First-principles data

[r2SCAN+SOC] MgLa2CBi (P4/mmm, no. 123), Sn incorporated on the Mg sublattice, 1 out of 6: N(E) within ~0.4 eV of E_F = 0.406 states/eV per atom
[DFT-PBEsol] Zr4Co7Ge6 (Im-3m), neutral Co vacancy (4-fold site), 34-atom cell, from the pure elements: formation energy = 1.78 eV
[DFT-r2SCAN] MgCd2Zn4S7 (Cm), neutral Cd vacancy (site 1 of 2), 28-atom cell: average outward relaxation of the first-neighbor shell around the defect = -0.105 angstrom, maximum host-atom displacement = 0.151 angstrom
[DFT-r2SCAN] tantalum pentoxide (Cmmm, no. 65), Re incorporated on the Ta sublattice, 1 out of 8 (remark: doubtful: differences from other cells or methods may come from unequal k-meshes, smearings or other settings): largest single-site spin moment (m_max) = 0.966 Bohr magnetons
[PBEsol+DMFT] Pt6Co5Mo (Immm, no. 71), (001) facet, 5.7-Å-thick slab: largest screened d-shell local moment in the paramagnetic phase = 1.707 Bohr magnetons, max. d-shell μ_inst = 1.919 Bohr magnetons
[DFT-r2SCAN] NiWSi, film, in (001) orientation,, thickness ≈ 10 Å, indices referred to the ordered cell, Mo substituted for the outermost W: N(E) within ~0.2 eV of E_F = 0.583 states/eV per atom
[DFT-PBEsol] V2CaB6 (Immm, no. 71): cell volume per atom = 9.5 Å³ per atom
[r2SCAN+rVV10] Al2RhRu3Ti2 (Pmm2, no. 25), Fe incorporated on the Ru sublattice (next to 2 Al, 2 Rh, 4 Ru and 6 Ti), 1 out of 12 (remark: doubtful: it includes the strain energy of another functional's geometry): substitutional energy = 1.31 eV
[DFT-HSE06] SnMgSb2 (I-42d, no. 122), (110) facet, 4.6-Å-thick slab: average distance from each atom to its closest neighbor = 2.738 angstrom, film thickness measured between the outermost atomic centers = 3.305 angstrom, minimum interatomic distance = 2.719 angstrom
[SevenNet-l3i5 (machine-learned potential)] In5PdSc (P4/mmm, no. 123), Zr incorporated on the Sc sublattice, 1 out of 4: substitutional energy = 0.32 eV
[r2SCAN+D3(BJ)] AuMgSb (F-43m, no. 216): cell volume per atom = 22.2 Å³ per atom
[r2SCAN+rVV10] Sn4TaSe10 (P-3m1, no. 164) (remark: doubtful: the cell's symmetry or starting geometry may have kept it from a lower structure): N(E) within ~0.4 eV of E_F = 0.202 states/eV per atom